DFT results

Task: estimate the r²SCAN result for monoclinic strontium gallium phosphide SrGa₂P₂ [P2₁/c].
Answer: Ga 4s PDOS per atom integrated over occupied states 1.1, VBM-referenced center of mass of the occupied Ga 4s partial DOS -6.72 eV, Ga 4p PDOS per atom integrated over occupied states 1.9, P 3p PDOS per atom integrated over occupied states 4.1 and VBM-referenced center of mass of the occupied P 3p partial DOS -2.62 eV

Q: What does r²SCAN give for tetragonal Mg-Ti-Pd compound Mg₃TiPd₁₂ [P4/mmm]?
A: The imaginary part of the interband dielectric function at 0.5 eV is 108, the imaginary part of the interband dielectric function at 0.75 eV is 51, the imaginary part of the interband dielectric function at 1 eV is 25, the imaginary part of the interband dielectric function at 1.25 eV is 25, the imaginary part of the interband dielectric function at 1.5 eV is 29 and the imaginary part of the interband dielectric function at 2 eV is 24.

Q: What does r²SCAN give for monoclinic Pt-Cu-Zn compound PtCuZn₃ [C2/c]?
A: The dNN(Cu–Zn) is 2.63 angstrom and the dNN(Pt–Zn) is 2.65 angstrom.

Task: estimate the r²SCAN result for orthorhombic Y₃O₂N [Pnma].
Answer: imaginary part of the interband dielectric function at 0.5 eV 25, imaginary part of the interband dielectric function at 0.75 eV 7.1, imaginary part of the interband dielectric function at 1 eV 3.2, imaginary part of the interband dielectric function at 1.25 eV 2.0, imaginary part of the interband dielectric function at 1.5 eV 1.3 and imaginary part of the interband dielectric function at 2 eV 0.79

Q: What does r²SCAN give for VAuZn [Cmcm]?
A: The Drude plasma frequency is 4.17 eV, the Fermi-surface rms average of vF is 4.24 ×10⁵ m/s, the electrical resistivity times electron MFP is 14.6 ×10⁻¹⁶ Ω m², the minimum unscreened plasma frequency is 2.52 eV, the Drude plasma energy (maximum over directions) is 4.90 eV and the electrical resistivity times electron mean free path (ρ·λ) for transport along the best axis is 11.3 ×10⁻¹⁶ Ω m².

Q: What does r²SCAN give for orthorhombic molybdenum iron boride Mo₃FeB₃ [Cmcm] (remark: metallic, and in good metals electrons carry most of the heat)?
A: The ratio of bulk modulus to shear modulus is 1.59, the speed of longitudinal sound waves is 7.99 km s⁻¹, the speed of sound (transverse waves) is 4.67 km s⁻¹, the Debye-averaged speed of sound is 5.18 km s⁻¹, the Debye temperature θD is 708 K and the κL,min is 2.0 W/mK.

Task: estimate the r²SCAN result for tetragonal lanthanum gold aluminum germanide La₂Au₄Al₃Ge [P4̄m2].
Answer: V/N 21 A^3/atom

Task: estimate the HSE result for monoclinic Hf₃O₃N₂ [Cm].
Answer: computed band gap 4.4 eV